Simulation summary

Mo (space group Im-3m), Fe on Mo's site at the 1/2⟨111⟩ 71° mixed dislocation, Burgers vector 1/2⟨111⟩, line along ⟨111⟩, glide plane (110), one defect per 8.1 Å of line; r2SCAN on PBEsol geometries (remark: this method missed its lab check in other metals); binding energy to the dislocation (positive if they attract) 0.73 eV
bilayer of HfSSe (S-Hf-Se from the bottom) on HfS2 in AbC BaC stacking, sites lettered from the bottom, anions in capitals, strained to a common lattice; HSE06-D3(BJ) on r2SCAN+rVV10 geometries (remark: not checked against measurements; sensitive to the layer spacing, which this method didn't relax); energy relative to AbC AcB stacking -1.20 meV per unit cell
bond cleavage in adsorbed SiFI2 yielding SiFI* + I* on the Mo/Si termination of tetragonal MoSi2(110); RPBE//rev-vdW-DF2 (remark: not checked against measurements); reaction energy (each species adsorbed separately) 0.15 eV
N(CH3)2 adsorbed on Al/Ru-terminated RuAl(110); rev-vdW-DF2; shortest bond from adsorbate H to surface Ru 1.95 Å; shortest bond from adsorbate N to surface Al 1.97 Å; shortest bond from adsorbate N to surface Ru 2.22 Å; longest C-H bond length within the adsorbate 1.13 Å; longest C-N bond length within the adsorbate 1.48 Å